Computed values

Hf2TiZrO8 (Amm2) was studied in AM05 (remark: doubtful: the cell and its end members may not have kept one structure), where its ΔE_mix vs. Amm2 Hf₃ZrO₈ and Amm2 Ti₃ZrO₈ equals 23.47 meV/atom.